With the study of a defect in DD-RSH-CAM (with r2SCAN+rVV10's lattice and size correction), we obtain for a gold interstitial in ordered MgTe₀.₅Se₀.₅ (R3m) a defect's donor level by DD-RSH-CAM, below the conduction-band bottom of 0.94 eV, a defect's acceptor level by DD-RSH-CAM, above the valence-band top of 2.50 eV and a defect's deepest level by DD-RSH-CAM, from the nearer band edge of 0.94 eV.